First-principles data

Compound & System & Theory & Remark & ⟨d$_M$–O⟩ for μ_2-O at the lower-E$_{vac}$ surface [Å] & Average Bader charge Q$_B$ of oxygen with 2 neighbouring cations at the face where the vacuum level is lower [e] & ⟨d$_M$–O⟩ for μ_3-O at the lower-E$_{vac}$ surface [Å] & Average Bader charge Q$_B$ of oxygen with 3 neighbouring cations at the face where the vacuum level is lower [e] & Average cation–OH bond length for OH coordinated to 1 cation on the lower-vacuum-level face [Å] & Average Bader charge of OH bonded to 1 cation on the surface with the lower vacuum level [e] \\
\hline
a free-standing (010) film of 6 cation layers cut from non-polar orthorhombic (Pbcn) HfO2 & indexed on a 4.9 × 5.7 × 5.2 Å cell, with 2 H2O taken up on each face per 25 Å² cell & r2SCAN+rVV10 & not checked against measurements; it may have no barrier to the lower form; sensitive to the arrangement of H; only metastable & 2.00 & -1.29 & 2.10 & -1.34 & 2.07 & -0.68 \\